Calculated properties

| crystal | space group | case | functional | remark | result |
|---|---|---|---|---|---|
| Ag6/W(110) | - | unreacted on the surface | RPBE | the same calculation in r2SCAN+rVV10 missed its lab check | energy of the heaped or upright form less the flat-lying form 0.65 eV |
| dried amorphous SiO2, with strained, exposed Si and 1.4 free OH per nm² | - | band of the antisymmetric Hf-Cl stretch of Cl bonded to Hf (2 modes per cell) at the reacting site after the step O-H* + HfCl4 → O-HfCl3* + HCl, 1.5 nm² cell | rev-vdW-DF2 | not checked against measurements; one small patch, and a learned potential made the glass; the product may have lower forms | IR band intensity per simulation cell (electric field along the surface normal) 52 km/mol |
| bare Mo(110) | - | reaction [C4H9S]* + Mo(PhEt)2 → [C4H9S]Mo(PhEt)* + PhEt (Mo(PhEt)2 = bis(ethylbenzene)molybdenum) at a full inhibitor layer of butanethiol (bound by BuSH → C4H9S* + ½ H2; 5.9 per nm²), 1.54 nm² cell, gas at 10 Pa | transition-state theory on r2SCAN+rVV10 | not checked against measurements; from a constrained structure, not a true saddle; its electronic state is in doubt; with estimated vibrations | log10(A / s⁻¹) for the reaction from the adsorbed state at 250 °C 12.5; log k (base 10, k in s⁻¹) for the surface reaction from the adsorbed state at 250 °C -63.6 |
| gaseous TiCl3(OPh) | - | name: trichloro(phenoxo)titanium | ωB97M-V without VV10//ωB97X-D3(BJ) | not checked against measurements | α_iso (static, electronic) 24.0 Å³ |
| gas-phase dissociation Ni(PMe3) → Ni + PMe3 | - | - | ωB97M-V//ωB97X-D3(BJ) | not checked against measurements; unsure, as CCSD(T) disagrees; the double hybrid and the other functionals disagree; a ground state's spin is unsure | dissociation energy at 0 K 1.08 eV |
| reaction Co(CH2CHCH2)(CO)3(g) + Al(CH3)3(g) → CoAl(s) + 3 C2H2(g) + 3 CO(g) + 4 H2(g) | - | - | ωB97M(2) with measured sublimation enthalpies and rev-vdW-DF2's formation energy of the solid | the same calculation in ωB97M-V missed its lab check | reaction enthalpy at 298 K 9.97 eV |
| one carbon atom introduced into the amorphous Ta4N5 structure | - | in one cell, at the most stable site, with nearby atoms Ta 2.10, Ta 2.15, Ta 2.19, Ta 2.22, Ta 2.26 Å away, without zero-point energy | RPBE on rescaled r2SCAN geometries | not checked against measurements; the glass itself settled at a site, which makes this unsure; a learned potential made the glass | solution energy at the most stable site (per atom, from diamond) 0.38 eV |
| clean Mo(110) vs. amorphous SiO2 with 4.1 OH/nm² | - | initial uptake of (ethylcyclopentadienyl)(pyrrolyl)ruthenium with no inhibitor, precursor supplied at 10 Pa | transition-state theory on r2SCAN+rVV10 (no better than guessing on published processes) | this method missed its lab check on sticking probabilities; first steps on ideal surfaces, not a film's selectivity; one patch of a glass that a learned potential made; the slab has a lower form; this approach missed its lab check on selectivity; uptake on Mo(110) may be too high; uptake on SiO2 is rough | orders of magnitude by which uptake on Mo(110) is faster than on SiO2 at 250 °C 5.8; orders of magnitude by which uptake on Mo(110) is faster than on SiO2 at 350 °C 4.9 |
| Y interstitial in carbon-doped oxide (SiCOH) with CH3:Si = 2:3 | - | most stable site in each amorphous cell, cell-averaged | DD-PBE0 on r2SCAN geometries | not checked against measurements; the glass is a bond-switching model | double donor level (+1/+2) above E_v 4.14 eV; donor level (0/+1) above E_v 7.43 eV |
| zinc-blende-type Ga0.75Sc0.25N alloyed with In at a cation fraction of 4.17% | - | zero stress, one Ga34Sc12In2N48 special quasirandom structure (SQS) | DFT (r2SCAN) | not checked against measurements | ΔE relative to wurtzite 53.5 meV per formula unit |
| gaseous InMeBr⁻ | - | singlet, anion of: bromo(methyl)indium | ωB97X-D3(BJ) | - | indium–carbon distance 2.263 Å; indium–bromine distance 2.722 Å; Br–In–C valence angle 92 degrees |
| Ge (Fd-3m) with P on 1.56% of the Ge sites (6.8×10²⁰ cm⁻³) | - | periodic array of neutral dopants, at the undoped r2SCAN lattice, no spin-orbit coupling, conduction band edge taken at L | TASK on r2SCAN geometries | the same calculation in HSE06 missed its lab check; the sampled k-points may miss some valleys | Fermi level relative to the valence band maximum 1.137 eV; shift of the absorption edge to higher energy 0.474 eV; optical effective mass of the conduction electrons 0.174 m0; ħω_p 2.33 eV |
| a-In–Ga–Zn–O with cation ratio In:Ga:Zn = 1:1:2 | - | O atom (bonded to 2 In and 1 Ga; 3.50 Å from the defect) at interstitial H (charge +1; as a hydroxyl; nearest metals Zn at 2.3 Å, Ga at 2.4 Å, Ga at 2.7 Å, Zn at 2.9 Å and Zn at 3.1 Å) | DFT (r2SCAN) | such values missed their lab check; a learned potential made the glass; includes a lasting rearrangement of the glass | nuclear quadrupole coupling constant C_Q of ¹⁷O 6.04 MHz; η (EFG) 0.61 |
| shorted parallel-plate capacitor made of (0001)-oriented WZ Zn0.67Mg0.33O and (111)-oriented, nitrogen-terminated NbN electrodes | - | monodomain ordered-alloy ferroelectric (zigzag minority-cation chains) 8 cation layers thick, B1 NbN constrained to its in-plane lattice, abrupt interfaces | LDA on r2SCAN+rVV10 geometries | not checked against measurements; an electrode reconstructed; a band edge is near the Fermi level in r2SCAN+rVV10, so carriers may spill into the film | E_z in the film (+z along the out-of-plane polarization) 0.9 MV/cm |
| electron-induced dipolar dissociation (DD) of an isolated Rh(PF3) molecule into Rh⁺ and [PF3]⁻ | - | - | B2GP-PLYP-D3(BJ)//ωB97X-D3(BJ) | not checked against measurements; an atom's spin-orbit lowering may be too small | thermodynamic energy threshold E_thr at 0 K 10.12 eV |
| the reaction Hacac* → acac* + H* on Ru(10-15) | - | Hacac: acetylacetone (enol), acac: acetylacetonate | optB88-vdW//rev-vdW-DF2 | the same calculation in rev-vdW-DF2 missed its lab check | reaction barrier measured from the adsorbed reactant 0.66 eV; apparent activation energy relative to the gas-phase reactant -1.77 eV |
| dissociation of GaCl2(NH3) into GaCl(NH3) and Cl in the gas phase | - | - | ωB97M-V//ωB97X-D3(BJ) | not checked against measurements | dissociation energy at 0 K 2.50 eV |
| substitutional Al_Ti in the a-Al2O3-based stack between TiN(001) electrodes, O excess 5.2 nm⁻² | - | interface 1, 2.0 Å from the electrode's outermost plane, site bonded to 5 N and 1 O, 8.6×10¹³ /cm² | LAK | one site in one model; the defect moves or rebonds away from this site; includes another atom's leaving its site | q_B(Al), the net Bader charge 2.60 e |
| amorphous In-Ga-O with In:Ga = 1:1 | - | O vacancy (charge +1; the missing O was bonded to 1 In and 2 Ga; nearest metals Ga at 1.8 Å, Ga at 1.9 Å, In at 2.3 Å, In at 3.5 Å and Ga at 3.6 Å) | LAK on r2SCAN geometries | not checked against measurements; a learned potential made the glass; this form is never the stable one in HSE06 | root-mean-square width of the entire electron spin resonance spectrum arising from indium, gallium and hydrogen hyperfine interactions 48.1 mT; rms width of the whole ESR spectrum from In, Ga and H hyperfine coupling with the dominant nucleus omitted 21.2 mT; fractional spin participation ratio in a supercell of approximately 180 atoms 0.052 |
| amorphous InGaZnO4 of low density (5.53 g/cm³) | - | O atom (bonded to 1 In, 1 Ga and 1 Zn; 3.36 Å from the defect) at interstitial H (charge -1; as H on metal; nearest metals In at 1.7 Å, Zn at 2.7 Å, In at 2.7 Å, Zn at 3.9 Å and Ga at 3.9 Å) | LAK on r2SCAN geometries | such values missed their lab check; a learned potential made the glass; usually not the lowest form at this charge; includes a lasting rearrangement of the glass; the sign means little, as η is near 1 | nuclear quadrupole coupling constant C_Q of ¹⁷O 4.79 MHz |
| α-AlF3 | R-3c | interstitial Ru | DD-RSH-CAM | a lower state may be missing; the carriers may be the host's own; a charge may not be stable; the guest may have taken a host atom's site; a further charge may be stable; this method missed its lab check | highest stable charge state 5 e |
| gaseous SnF3Br | - | name: bromotrifluorotin | CCSD(T)//ωB97X-D3(BJ) | not checked against measurements | vertical IE 12.31 eV; IP_ad 11.66 eV; vertical electron affinity 1.37 eV; adiabatic electron affinity 2.46 eV; vertical electron detachment energy of the anion 3.80 eV |
| rutile GeO2 | P42/mnm | Ga on Ge's site next to interstitial H, charge 0, C1 symmetry | RPBE at r2SCAN's lattice | - | length of the defect's H-O bond 0.993 Å; H···O distance from the defect H atom to the nearest acceptor it points toward 1.885 Å |
| titanium disilicide (TiSi2) | Fddd | S bound to the Si vacancy, S coordinated by 5 Ti and 7 Si | DFT (r2SCAN) | - | energy quantum of the softest of the three localised sulfur vibrations with the host held fixed 29 meV; second-lowest of the three local vibrational mode energies of S (host atoms fixed) 29 meV; energy of the highest of the three local vibrational modes of S in a frozen host lattice 36 meV |